| Formula | Symmetry | Theory | Result |
|---|---|---|---|
| trigonal In2 Te4 V1 | P-3m1 | r²SCAN+rVV10 | average on-site force constant of In 116 N/m; average on-site force constant of V 109 N/m; average on-site force constant of Te 101 N/m |
| rhombohedral Cu3 S3 Te1 V1 | R3m | r2SCAN | average on-site force constant of Cu 92 N/m; average on-site force constant of V 333 N/m; average on-site force constant of Te 141 N/m; average on-site force constant of S 170 N/m |
| orthorhombic Ag1 Ca1 S4 Ta1 | Cmcm | r²SCAN+rVV10 | average on-site force constant of Ag 45 N/m; average on-site force constant of Ca 83 N/m; average on-site force constant of Ta 424 N/m; average on-site force constant of S 139 N/m |
| orthorhombic Ca1 Ge1 Sr1 | Pnma | r2SCAN | average on-site force constant of Sr 50 N/m; average on-site force constant of Ca 70 N/m; average on-site force constant of Ge 65 N/m |
| GaSiAsS | P3m1 | r²SCAN+rVV10 | average on-site force constant of Ga 166 N/m; average on-site force constant of Si 221 N/m; average on-site force constant of As 177 N/m; average on-site force constant of S 141 N/m |
| tetragonal Al1 Ca1 F1 Ge1 | P4/nmm | r2SCAN | average on-site force constant of Ca 79 N/m; average on-site force constant of Al 128 N/m; average on-site force constant of Ge 122 N/m; average on-site force constant of F 75 N/m |
| K2WBr6 | I4/m | r²SCAN+U+rVV10 | average on-site force constant of K 18 N/m; average on-site force constant of W 247 N/m; average on-site force constant of Br 73 N/m |
| rhombohedral Cs1 O6 Te2 | R-3m | r2SCAN | average on-site force constant of Cs 26 N/m; average on-site force constant of Te 554 N/m; average on-site force constant of O 186 N/m |
| rhombohedral Al1 O6 Sc2 V1 | R3 | r²SCAN+U | average on-site force constant of Sc 252 N/m; average on-site force constant of Al 274 N/m; average on-site force constant of V 325 N/m; average on-site force constant of O 212 N/m |
| monoclinic Mn1 O7 P2 | P2_1 | r²SCAN+U | average on-site force constant of Mn 484 N/m; average on-site force constant of P 961 N/m; average on-site force constant of O 375 N/m |
| AgInSbSe4 | Imma | r²SCAN+rVV10 | average on-site force constant of Ag 56 N/m; average on-site force constant of In 96 N/m; average on-site force constant of Sb 109 N/m; average on-site force constant of Se 93 N/m |
| monoclinic K4(CO3)2·3H2O | C2/c | r²SCAN+rVV10 | average on-site force constant of K 48 N/m; average on-site force constant of H 243 N/m; average on-site force constant of C 879 N/m; average on-site force constant of O 415 N/m |
| orthorhombic Ba1 Cl1 N1 O3 | Pnma | r2SCAN | average on-site force constant of Ba 67 N/m; average on-site force constant of N 935 N/m; average on-site force constant of Cl 56 N/m; average on-site force constant of O 372 N/m |
| monoclinic Cu1 Mo2 O8 Sb1 | C2/c | r2SCAN | average on-site force constant of Cu 73 N/m; average on-site force constant of Mo 652 N/m; average on-site force constant of Sb 249 N/m; average on-site force constant of O 219 N/m |
| BaPt(AsO4)2 | P-3 | r2SCAN | average on-site force constant of Ba 60 N/m; average on-site force constant of Pt 733 N/m; average on-site force constant of As 739 N/m; average on-site force constant of O 272 N/m |
| monoclinic magnesium metavanadate | C2/m | r2SCAN | average on-site force constant of Mg 114 N/m; average on-site force constant of V 705 N/m; average on-site force constant of O 267 N/m |
| orthorhombic H4 I2 Mg1 S2 | Cmm2 | r²SCAN+rVV10 | average on-site force constant of Mg 70 N/m; average on-site force constant of H 144 N/m; average on-site force constant of S 312 N/m; average on-site force constant of I 46 N/m |
| tetragonal Bi4 Ni4 Zr3 | I-42m | r2SCAN | average on-site force constant of Zr 169 N/m; average on-site force constant of Ni 127 N/m; average on-site force constant of Bi 155 N/m |
| Sr3GdRhO6 | R-3c | r2SCAN | average on-site force constant of Sr 116 N/m; average on-site force constant of Gd 280 N/m; average on-site force constant of Rh 476 N/m; average on-site force constant of O 150 N/m |
| monoclinic B18 C1 Sc1 Si4 | C2/m | r2SCAN | average on-site force constant of Sc 62 N/m; average on-site force constant of Si 287 N/m; average on-site force constant of B 347 N/m; average on-site force constant of C 410 N/m |
| triclinic Lu1 Na1 P2 S6 | P-1 | r2SCAN | average on-site force constant of Na 20 N/m; average on-site force constant of Lu 121 N/m; average on-site force constant of P 393 N/m; average on-site force constant of S 153 N/m |
| tetragonal Ca1 Pt1 Si3 | I4mm | r2SCAN | average on-site force constant of Ca 67 N/m; average on-site force constant of Pt 215 N/m; average on-site force constant of Si 134 N/m |
| orthorhombic Gd2 O5 Zr1 | Cmcm | r2SCAN | average on-site force constant of Gd 260 N/m; average on-site force constant of Zr 337 N/m; average on-site force constant of O 175 N/m |
| hexagonal Ge3 Y5 | P6_3/mcm | r2SCAN | average on-site force constant of Y 99 N/m; average on-site force constant of Ge 95 N/m |
| monoclinic lithium sulfate | - | r2SCAN | average on-site force constant of Li 73 N/m; average on-site force constant of S 1285 N/m; average on-site force constant of O 375 N/m |
| hexagonal Au1 Cu1 Ga2 O4 | P-6m2 | r2SCAN | average on-site force constant of Cu 168 N/m; average on-site force constant of Au 178 N/m; average on-site force constant of Ga 272 N/m; average on-site force constant of O 239 N/m |
| rhombohedral Bi2 Ge2 Te5 | R3m | r²SCAN+rVV10 | average on-site force constant of Bi 78 N/m; average on-site force constant of Ge 66 N/m; average on-site force constant of Te 73 N/m |
| triclinic Ag1 Cu2 F8 Ru1 | P-1 | r2SCAN | average on-site force constant of Ag 82 N/m; average on-site force constant of Cu 175 N/m; average on-site force constant of Ru 539 N/m; average on-site force constant of F 113 N/m |
| trigonal In2 O9 Sc4 | P-3c1 | r2SCAN | average on-site force constant of Sc 251 N/m; average on-site force constant of In 260 N/m; average on-site force constant of O 185 N/m |
| monoclinic vanadium antimonate | P2_1/c | r2SCAN | average on-site force constant of V 305 N/m; average on-site force constant of Sb 546 N/m; average on-site force constant of O 237 N/m |
| tetragonal Ag1 Al1 O4 Si1 | I-4 | r2SCAN | average on-site force constant of Ag 50 N/m; average on-site force constant of Al 454 N/m; average on-site force constant of Si 743 N/m; average on-site force constant of O 336 N/m |
| hexagonal Ag1 O2 Y1 | P6_3/mmc | r2SCAN | average on-site force constant of Ag 131 N/m; average on-site force constant of Y 224 N/m; average on-site force constant of O 175 N/m |